1. Sr2NbSbO7 (space group Cm, monoclinic): DFT (PBEsol) (remark: doubtful) effective mass of electrons 0.74 m0
2. InAl3P3Sb (space group R3m): optPBE-vdW effective mass of electrons 0.34 m0
3. ZrTiNi2InSb (space group Fdd2): HSEsol (remark: doubtful) effective mass of electrons 0.42 m0
4. CdHgMgO3 (space group Cc, monoclinic): r2SCAN meta-GGA effective mass of electrons 0.17 m0